Computed values

a single Mn adatom on Cu(100) under 3% of biaxial tension / transition-state theory on r²SCAN+rVV10 (remark: not checked against measurements) / single-path hopping rate in the most favourable direction at 25 °C 35000 s⁻¹ / single-path hopping rate in the most favourable direction at 100 °C 1.4e+06 s⁻¹ / single-path hopping rate in the most favourable direction at 250 °C 9.8e+07 s⁻¹ / single-path hopping rate in the most favourable direction at 400 °C 1e+09 s⁻¹
an O vacancy with added N near the interface of SiO2 on the polar faces of GaN, 0.7 Å into the amorphous SiO2 from interface 1, the Ga face, (0001), of GaN against SiO2 / TASK (remark: one site in one model; one charge is only metastable; the same calculation in HSE06 missed its lab check) / energy of the +1/0 transition level relative to the valence-band edge of GaN -0.06 eV
gas-phase ligand-exchange reaction Nb(N(CH3)2)5 + SiH2Cl2 → Nb(N(CH3)2)4Cl + SiH2ClN(CH3)2 / r²SCAN-D4//ωB97X-D3(BJ) (remark: not checked against measurements) / molar reaction enthalpy Δ_rH at T = 298 K -78.2 kJ/mol
the sixth transition state in the aqueous cleavage of the Si-N bond of Si(NH2)F2-N(SiH3)2 (a cluster model of silicon nitride) by water (helped by NH3), 3 further explicit waters, etchant at 1 mol/L, associative path; at this point: H transfer / ωB97M-V/SMD//B3LYP-D4 / bond order (Wiberg) of the Si–N linkage to the departing fragment 0.49 / IAO charge on the central Si atom 1.85 e / net atomic charge of the leaving N from IAO population analysis -1.19 e
Si-N bond breaking by acid hydrolysis (H3O⁺, aqueous) in the SiF3-N(CH3)2 cluster model of SiCN, explicit solvation by 3 further H2O, 1 mol dm⁻³ etchant, by an associative mechanism / ωB97M-V/C-PCM//B3LYP-D4 (remark: this method missed its lab check; the change with temperature is unreliable; ωB97M-V's Si-N barriers are far below those from measured etch rates) / per-bond log10 TST rate (rate in s⁻¹) for 1 M etchant at T = 80 °C 3.8 / per-bond log10 TST rate (rate in s⁻¹) for 1 M etchant at T = 160 °C 4.5
the reaction Pt(MeCp)(CH3)* → Pt(CH3)* + (MeCp)* on Pt(111) / harmonic transition-state theory on RPBE//rev-vdW-DF2 (remark: an adsorbate's ring lies on the surface, and has nearly left its metal) / log10(k_1/s⁻¹), forward step, T = 200 °C 7.6 / log10(k_1/s⁻¹), forward step, T = 300 °C 8.6 / log10(k_1/s⁻¹), forward step, T = 400 °C 9.3
OH-terminated α-cristobalite SiO2(101) with 4.9 single Si-OH groups per nm², band of the O-H stretch of hydrogen-bonded OH bonded to Si (one mode per cell) at the reacting site after the step B-O-H* + Hf(NMe2)4 → B-O-Hf(NMe2)3* + HNMe2 (earlier: BCl3 binds at O-H and loses Cl as HCl, then H2O replaces the grafted group's Cl with OH, releasing HCl (twice)), supercell cross-section 1.6 nm² / r²SCAN+rVV10 (remark: the product may have lower forms) / average length of the stretching bonds 0.980 angstrom / k_∥ (Cartesian, interatomic, along the bond) 39.6 eV/Å² / H···O H-bond distance 1.68 angstrom
wurtzite aluminum nitride, (Zr(Al) + N(i)) complex, charge +1, spin 1/2, about C1 symmetry, nucleus: Al with 4 N at 1.86 to 1.91 Å, 2.42 Å from the atom with the most spin / hybrid DFT (HSE06) (remark: the isotropic part lacks core polarization) / aluminum-27 A-tensor principal value closest to zero 31.5 MHz / intermediate-magnitude principal value of the ²⁷Al hyperfine tensor 32.1 MHz / aluminum-27 A-tensor principal value with the largest magnitude 48.3 MHz
the reaction Al(acac)Cl* → Al(acac)* + Cl* on Al-terminated Ni2Al3(10-11), acac: acetylacetonate / RPBE//rev-vdW-DF2 (remark: the saddle has no imaginary mode on a rigid slab) / activation barrier relative to the adsorbed reactant 0.81 eV
amorphous SrTiO3, reaction Sr-O + HF → Sr-F + H-O of one molecule with one Sr-O bond, at one 2.66 Å bond picked for a low transition state, with the attacked Sr bonded to 7 O, and the leaving O to 1 Ti and 3 Sr at angles of 81°, 107° and 136° to the bond / PBE0-D3(BJ) on r²SCAN+rVV10 geometries (remark: a learned potential made the glass) / calculated Γ-point band gap of the cell before the molecule is introduced 5.25 eV
amorphous In-Ga-O with In:Ga = 1:2, Ga atom (bonded to 4 O; 3.48 Å from the defect) at an O vacancy (charge +2; the missing O was bonded to 1 In and 3 Ga; nearest metals Ga at 1.8 Å, Ga at 2.3 Å, In at 2.8 Å, Ga at 3.2 Å and Ga at 3.5 Å) / LAK on r²SCAN geometries (remark: such values missed their lab check; a learned potential made the glass) / ⁷¹Ga quadrupole coupling C_Q (eQV_zz/h) -12.6 MHz
Langmuir–Hinshelwood step RhCl(CO)2* + B* → Rh(CO)2* + BCl* on the (211) surface of Rh precovered with 10.3 B per nm², cell cross-section 1.07 nm^2 / rev-vdW-DF2 (remark: this method missed its lab check on clean surfaces' barriers; it may split as it lands; the surface itself rearranges) / transition-state energy relative to the separately adsorbed reactants 1.00 eV
Mn_1 on Ti(0001) / transition-state theory on RPBE with PBEsol's prefactor (remark: the same calculation in r2SCAN+rVV10 missed its lab check on barriers; functionals disagree on its spin; only a scale, as the barrier is under 3 kT) / single-path hopping rate in the most favourable direction at 25 °C 2.5e+12 s⁻¹ / single-path hopping rate in the most favourable direction at 100 °C 2.8e+12 s⁻¹ / single-path hopping rate in the most favourable direction at 250 °C 3.4e+12 s⁻¹ / single-path hopping rate in the most favourable direction at 400 °C 3.7e+12 s⁻¹
bare C54-TiSi2(001), C atom (in C6O5W; bonded to O and W; C-O 1.15 Å, C-W 2.00 Å; one of 2 alike) of reacted W(CO)6 (split into C6O5W (on Si and Ti) and O (on Si and Ti)), coverage 0.64 per nm² / r²SCAN on r²SCAN+rVV10 geometries (remark: the thin slab distorts; the surface is metastable, as it has a lower form; other products may be lower; a charge-transfer final state, so the main line may lie higher) / Bader charge of C with the core hole (hole charge included) 0.15 e / gain in QTAIM electron population of the adsorbate due to the core hole (exaggerates the charge transfer) 0.81
amorphous InGaZnO4 with 6.9 OH per nm², C atom (in C2H6AlO; bonded to 3 H and C) of the adsorbed product of the step O-AlEt2* + H2O → O-AlEt(OH)* + C2H6 (earlier: AlEt3 monomer binds at O-H and loses Et as C2H6), coverage 0.86 per nm² / PBEsol ΔSCF on r²SCAN+rVV10 geometries (remark: its lab check passed, but had no case like this; one small patch, and a learned potential made the glass; the surface is metastable, as it has a lower form; the product may have lower forms) / C 1s BE (vs. E_vac of the adsorbate-free surface, one-point calibration to experiment) 289.17 eV
amorphous HfO2 on amorphous InGaZn4O7, In atom (bonded to 5 O at 2.04 to 2.32 Å; 3.1 Å from the defect's centre; 0.5 Å into the amorphous InGaZn4O7 from the interface) at an O vacancy (charge +2; 2.0 Å into the amorphous InGaZn4O7 from the interface) in a stack / hybrid DFT (HSE06) (remark: one small model of the interface; includes a wider rearrangement of the stack; atoms move off their sites) / ground-state IAO charge of In 1.14 e
In diffusion along the Σ5 (210)[001] symmetric tilt grain boundary in fcc Ir / RPBE (remark: the same calculation in r2SCAN missed its lab check) / vacancy-mediated migration barrier of substitutional In on Ir sites along [001], as an In–vacancy pair 2.50 eV / vacancy-mediated migration barrier of substitutional In on Ir sites along [1-20], as an In–vacancy pair 2.77 eV / E_m(In_i) along [001], interstitial or interstitialcy 1.91 eV / E_m(In_i) along [1-20], interstitial or interstitialcy 2.51 eV
amorphous indium gallium zinc oxide with an atomic ratio of In:Ga:Zn = 1:2:1, O atom (of a hydroxyl; neighbours Ga at 1.96 Å (which has 5 O), Ga at 2.22 Å (5 O), In at 2.29 Å (4 O); H at 0.972 Å; 0.97 Å from the defect) at interstitial H (charge -1; as a hydroxyl; nearest metals Ga at 2.5 Å, Ga at 2.5 Å, Ga at 2.8 Å, In at 2.8 Å and In at 3.0 Å) / LAK on r²SCAN geometries (remark: such values missed their lab check; a learned potential made the glass; it may ionize in a larger cell; metals trap two of the electrons, and in HSE06 such forms are almost never as stable as charge +1; includes a lasting rearrangement of the glass) / ¹⁷O QCC (C_Q) -6.11 MHz / asymmetry η_Q of the quadrupole coupling tensor 0.54
amorphous In-Ga-O with In:Ga = 2:1, In atom (bonded to 6 O; 3.61 Å from the defect) at an O vacancy holding one H (charge +1; as H on metal; the missing O was bonded to 4 In; nearest metals In at 2.0 Å, In at 2.3 Å, In at 2.4 Å, In at 2.5 Å and In at 3.3 Å) / DFT (r2SCAN) (remark: not checked against measurements; a learned potential made the glass; includes a lasting rearrangement of the glass; without the cell's charged background, about 0.2 eV higher per unit of positive charge; with the core hole its sign may differ) / In 1s XPS binding energy shift (initial-state approximation) referenced to the mean of all In sites in the defect-free film -0.06 eV / initial-state contribution to the In 1s binding energy shift, referenced to the same atom with no defect present -0.35 eV
Si0.5Ge0.5(100)-(2×1), with one H on each dimer atom, etch step (*Si)SiH3 → *SiH + SiH2(g) (SiH2 leaving; once the site has reacted with 2 H2), at the Si that starts bonded to H at 1.48, H at 1.48, H at 1.49 and Si at 2.35 Å, whose 1.48 Å bond breaks, whose 2.35 Å bond breaks, 1.22 nm² cell / r²SCAN+rVV10 (remark: its k-points omit Γ, so the gap may be too wide; may include the relief of strain in an etched pit; one random arrangement of the alloy) / vacuum-aligned highest occupied level of the product slab, free of gaseous products -5.07 eV / vacuum-referenced energy of the slab's lowest unoccupied state after reaction and desorption of any volatile product -3.24 eV
hydroxylated (111) surface of bixbyite In2O3 with a bridging OH density of 3.4 nm⁻², band of the bend of OH bonded to Hf and In (mixed with the Hf-O stretch of OH bonded to Hf and In; the lower in wavenumber of 2 such; one mode per cell) at the reacting site after the step O-H* + HfCl4 → O-HfCl3* + HCl, supercell cross-section 1.8 nm² / rev-vdW-DF2 (remark: such values missed their lab check in r2SCAN+rVV10; noisy force constants; the product may have lower forms) / vibrational frequency in the harmonic approximation 497 cm⁻¹
m-zirconia, (Mg(Zr) + N(O)) complex, charge +3, on the O site with 3 Zr at 2.05 to 2.16 Å, atom: Mg with 6 O at 1.96 to 2.24 Å, part of the defect / DFT (r2SCAN) / Mg Bader charge q (ground state) 1.68 e
orthorhombic hafnium disilicide in Cmcm, free-standing 1.54 nm diameter [001] nanowire, longitudinal transport at 300 K, one 42-atom Hf14Si28 unit per period / DFT (r2SCAN) (remark: not checked against measurements; partly reconstructed from the ideal cut) / G_ball (ΔE_F = -0.2 eV) 8.60 G₀ / G_ball (ΔE_F = -0.1 eV) 6.88 G₀ / G_ball (ΔE_F = +0.1 eV) 5.14 G₀ / G_ball (ΔE_F = +0.2 eV) 5.07 G₀
AlSb in F-43m, Mn on Al's site, charge -1, 5 unpaired electrons, no free-carrier scattering, 1e20 defects/cm³, 300 K, relaxation-time approximation / r²SCAN + T-matrix and Boltzmann transport (remark: this method missed its lab check on dopants that give free carriers; the defect's scattering is probably a little low; leaves out scattering by the defect's spin or reorientation) / frequency below which phonons contribute 50% of κ_L 1.3 THz / MFP below which phonons contribute 50% of the lattice thermal conductivity 240 nm